Calculated properties

Ba3Ni4Ga4 (space group I-43m) was studied in DFT-r2SCAN, where its interband imaginary permittivity ε″ at 3 eV equals 9.2 and its interband imaginary permittivity ε″ at 5 eV equals 5.7.
Within DFT-r2SCAN, Ta$_2$W (space group No. 139) is found to have an interband imaginary permittivity ε″ at 3 eV of 18 and an interband imaginary permittivity ε″ at 5 eV of 17.